r2SCAN+rVV10 gives a shorted capacitor of polar (Pca21) Hf0.5Zr0.5O2 (001) between RuAl(110) electrodes (8 cation planes thick, ordered alloy, CsCl-type RuAl strained to fit the film, abrupt single-domain model, polarization counted from cubic fluorite, with 1/2 O added and 1/2 H added for each outermost cation at its top interface, polarized away from the top interface, at the interface that the polarization points away from) (remark: not checked against measurements) an areal density of contacts between zirconium in the film and ruthenium in the electrode of 5.0 per nm², a min. contact length (film Zr to electrode Ru) of 2.97 Å, a mean contact distance between the film's zirconium and the electrode's ruthenium atoms of 3.36 Å, an areal density of contacts between hafnium in the film and aluminum in the electrode of 2.5 per nm², a min. contact length (film Hf to electrode Al) of 3.03 Å and a mean contact distance between the film's hafnium and the electrode's aluminum atoms of 3.07 Å.